First-principles data

Within r2SCAN+U, Fe2 O6 Si1 (P4_2/mnm) is found to have a site magnetic moment (max.) of 3.42 μB, a net magnetization of 0.00 T and an E(lowest non-FM order) − E(FM) of -27 meV per magnetic atom.

Within r2SCAN+U, nickel(III) fluoride (NiF3) (C2/c) is found to have a site magnetic moment (max.) of 1.00 μB, a net magnetization of 0.27 T, an abs(P(EF)) of 100 % and an E(lowest non-FM order) − E(FM) of 8 meV per magnetic atom.

Within r2SCAN, Cr1 Ga1 Se3 (Pnma) is found to have a site magnetic moment (max.) of 2.94 μB, a net magnetization of 0.00 T and an E(lowest non-FM order) − E(FM) of -3 meV per magnetic atom.

Eu1 N1 O2 W1 (P4/mmm) was studied in r2SCAN, where its site magnetic moment (max.) equals 6.73 μB, its net magnetization equals 1.28 T, its abs(P(EF)) equals 37 % and its E(lowest non-FM order) − E(FM) equals 4 meV per magnetic atom.